Calculated properties

AcTe3S in P21/m by r²SCAN+rVV10 → net spin moment 0.00 Bohr magnetons per atom
TiAc<sub>2</sub>O<sub>5</sub> in No. 62 by r²SCAN → net spin moment 0.00 Bohr magnetons per atom
La<sub>2</sub>NBrCl<sub>2</sub> in No. 12 by r²SCAN → net spin moment 0.00 Bohr magnetons per atom
BaAuSb in P63/mmc by optB86b-vdW → net spin moment 0.00 Bohr magnetons per atom
TaOCl<sub>2</sub> (tantalum oxydichloride) in No. 12 by HSE06+D3 → net spin moment 0.00 Bohr magnetons per atom
LiPSe2 in Cc by r²SCAN → net spin moment 0.00 Bohr magnetons per atom
Rb2UTiO6 in Amm2 by r²SCAN → net spin moment 0.00 Bohr magnetons per atom
Pb4OSe3 in P4/nmm by r²SCAN+rVV10 → net spin moment 0.00 Bohr magnetons per atom
LuI<sub>2</sub>Br in No. 12 by r²SCAN+rVV10 → net spin moment 0.00 Bohr magnetons per atom
BaInBi in P-3m1 by r²SCAN+rVV10 → net spin moment 0.00 Bohr magnetons per atom
AuBiO<sub>2</sub> in No. 11 by r²SCAN → net spin moment 0.00 Bohr magnetons per atom
Rb<sub>2</sub>FrGeF<sub>7</sub> in No. 127 by r²SCAN → net spin moment 0.00 Bohr magnetons per atom
BaAuSeF in Cmme by r²SCAN+rVV10 → net spin moment 0.00 Bohr magnetons per atom
Zr3TiSb2 in P-4m2 by r²SCAN → net spin moment 0.00 Bohr magnetons per atom
YSeS in No. 14 by r²SCAN+rVV10 → net spin moment 0.00 Bohr magnetons per atom
LuCo3O6 in C2/m by r²SCAN → net spin moment 0.00 Bohr magnetons per atom
CaIr2SiP in I4mm by GGA-PBEsol → net spin moment 0.00 Bohr magnetons per atom
NbS<sub>2</sub>Br<sub>2</sub> in No. 12 by HSE06+D3 → net spin moment 0.00 Bohr magnetons per atom
Rh2NbSn in I4/mmm by r²SCAN (remark: the magnetic order is undecided) → net spin moment 0.14 Bohr magnetons per atom
NaCl-type gallium mononitride by HSE06 → net spin moment 0.00 Bohr magnetons per atom
quartz-type germanium(IV) oxide by r²SCAN+rVV10 → net spin moment 0.00 Bohr magnetons per atom
CuSe<sub>2</sub>Cl in No. 14 by r²SCAN+rVV10 → net spin moment 0.00 Bohr magnetons per atom
In<sub>2</sub>PbS<sub>4</sub> in No. 62 by r²SCAN → net spin moment 0.00 Bohr magnetons per atom
LiBiC<sub>2</sub>O<sub>6</sub> in No. 11 by r²SCAN → net spin moment 0.00 Bohr magnetons per atom